DFT results

crystal & case & theory & remark & result \\
\hline
reduced-density amorphous InGaZnO$_4$ (ρ = 5.24 g cm⁻³) & Zn atom (bonded to 4 O at 1.89 to 2.11 Å), melt-quench model no. 6, without defects & DFT (r2SCAN) & such values missed their lab check; a learned potential made the glass; the sign means little, as η is near 1 & ⁶⁷Zn C_Q 27.4 MHz; asymmetry η$_Q$ of the quadrupole coupling tensor 0.96 \\
In-Zn-O in the amorphous phase (In:Zn at. ratio 1:2) & Zn atom (bonded to 4 O; 2.57 Å from the defect) at interstitial H (charge +1; as a hydroxyl; nearest metals Zn at 2.5 Å, Zn at 2.6 Å, In at 2.6 Å, In at 2.6 Å and Zn at 2.8 Å) & DFT (r2SCAN) & such values missed their lab check; a learned potential made the glass & ⁶⁷Zn C_Q 25.3 MHz; asymmetry η$_Q$ of the quadrupole coupling tensor 0.61 \\
Ga-Zn-O in the amorphous phase (Ga:Zn at. ratio 1:5) & Zn atom (bonded to 3 O; 3.78 Å from the defect) at an O vacancy holding two H (charge +2; as one H on metal and a hydroxyl; the missing O was bonded to 4 Zn; nearest metals Zn at 2.1 Å, Zn at 2.2 Å, Zn at 2.3 Å, Zn at 2.8 Å and Zn at 3.7 Å) & DFT (r2SCAN) & such values missed their lab check; a learned potential made the glass & ⁶⁷Zn C_Q 51.9 MHz; asymmetry η$_Q$ of the quadrupole coupling tensor 0.18 \\
amorphous multicomponent oxide with In, Ga and Zn cations in a mole ratio of 3:1:2 & Zn atom (bonded to 5 O; to 6 O without the defect; 2.53 Å from the defect) at an O vacancy holding one H (charge +1; as H on metal; the missing O was bonded to 1 In and 3 Zn; nearest metals Zn at 2.0 Å, In at 2.1 Å, Zn at 2.4 Å, Zn at 2.5 Å and Zn at 3.4 Å) & LAK on r2SCAN geometries & such values missed their lab check; a learned potential made the glass & ⁶⁷Zn C_Q 27.6 MHz \\
amorphous multicomponent oxide with In, Ga and Zn cations in a mole ratio of 1:1:4 & Zn atom (bonded to 4 O at 2.00 to 2.07 Å), melt-quench model no. 1, without defects & HSE06 on r2SCAN geometries & such values missed their lab check; a learned potential made the glass & ⁶⁷Zn C_Q 16.5 MHz \\
amorphous In-Ga-Zn oxide (In:Ga:Zn = 2:1:1) & Zn atom (bonded to 5 O at 1.89 to 2.49 Å), defect-free, quenched sample 3 & r2SCAN with semicore states & such values missed their lab check; a learned potential made the glass & ⁶⁷Zn C_Q -24.5 MHz \\
amorphous multicomponent oxide with In, Ga and Zn cations in a mole ratio of 1:3:6 & Zn atom (bonded to 5 O; 3.62 Å from the defect) at an O vacancy holding one H (charge +1; as H on metal; the missing O was bonded to 1 Ga and 2 Zn; nearest metals Ga at 1.8 Å, Zn at 1.9 Å, Zn at 2.3 Å, Zn at 2.6 Å and Ga at 3.3 Å) & LAK on r2SCAN geometries & such values missed their lab check; a learned potential made the glass & ⁶⁷Zn C_Q -3.0 MHz \\
In-Zn-O in the amorphous phase (In:Zn at. ratio 1:5) & Zn atom (bonded to 3 O; to 4 O without the defect; 2.76 Å from the defect) at an O vacancy holding one H (charge +1; as H on metal; the missing O was bonded to 1 In and 3 Zn; nearest metals Zn at 1.9 Å, Zn at 2.0 Å, In at 2.4 Å, Zn at 2.8 Å and Zn at 3.1 Å) & HSE06 on r2SCAN geometries & such values missed their lab check; a learned potential made the glass & ⁶⁷Zn C_Q 48.5 MHz \\
amorphous multicomponent oxide with In, Ga and Zn cations in a mole ratio of 1:2:1 & Zn atom (bonded to 4 O; 3.99 Å from the defect) at an O vacancy (charge 0; the missing O was bonded to 3 Ga; nearest metals Ga at 1.6 Å, Ga at 1.6 Å, Ga at 2.4 Å, Ga at 3.2 Å and Zn at 3.4 Å) & HSE06 on r2SCAN geometries & such values missed their lab check; a learned potential made the glass & ⁶⁷Zn C_Q -17.8 MHz \\
amorphous In-Zn oxide (In:Zn = 1:1) & Zn atom (bonded to 4 O; 3.47 Å from the defect) at an O vacancy holding one H (charge +1; as H on metal; the missing O was bonded to 3 In and 1 Zn; nearest metals In at 2.0 Å, In at 2.3 Å, In at 2.5 Å, Zn at 2.6 Å and Zn at 2.6 Å) & HSE06 on r2SCAN geometries & such values missed their lab check; a learned potential made the glass & ⁶⁷Zn C_Q 22.3 MHz \\
amorphous In-Ga-Zn oxide (In:Ga:Zn = 1:1:2) & Zn atom (bonded to 4 O at 1.97 to 2.04 Å), defect-free, quenched sample 4 & LAK on r2SCAN geometries & such values missed their lab check; a learned potential made the glass & ⁶⁷Zn C_Q 28.7 MHz \\
amorphous multicomponent oxide with In, Ga and Zn cations in a mole ratio of 2:1:2 & Zn atom (with a share of the trapped electrons; neighbours O at 1.94, 1.99 and 2.17 Å; nearest metal In at 2.54 Å; 3.84 Å from the defect) at interstitial H (charge -1; as a hydroxyl; nearest metals Zn at 2.4 Å, In at 2.5 Å, Zn at 2.7 Å, Zn at 2.7 Å and In at 2.9 Å) & HSE06 on r2SCAN geometries & such values missed their lab check; a learned potential made the glass; metals trap two of the electrons, and in HSE06 such forms are almost never as stable as charge +1; includes a lasting rearrangement of the glass & ⁶⁷Zn C_Q -23.4 MHz; asymmetry η$_Q$ of the quadrupole coupling tensor 0.80 \\